First-principles data

Task: estimate the r2SCAN result for P2 Sc1 Zr1(11-20) surface (R-3m) (5.5 Å film).
Answer: avg. NN distance rNN 2.575 Å, slab thickness between the outermost nuclei 3.929 Å and shortest nearest-neighbor distance 2.514 Å

Task: estimate the r2SCAN result for C2 N2 Nb3 Ta1(11-20) surface (P-6m2) (4.5 Å film).
Answer: avg. NN distance rNN 2.029 Å, slab thickness between the outermost nuclei 3.010 Å and shortest nearest-neighbor distance 1.966 Å

Q: What does r2SCAN give for N3 Nb1 Ti1 Zr1(110) surface (I4mm) (8.8 Å film)?
A: The avg. NN distance rNN is 2.122 Å, the slab thickness between the outermost nuclei is 7.094 Å and the shortest nearest-neighbor distance is 2.033 Å.

Q: What does r2SCAN give for Fe1 Na1 P1(101) surface (P4/nmm) (9.8 Å film)?
A: The avg. NN distance rNN is 2.416 Å, the slab thickness between the outermost nuclei is 9.282 Å and the shortest nearest-neighbor distance is 2.155 Å.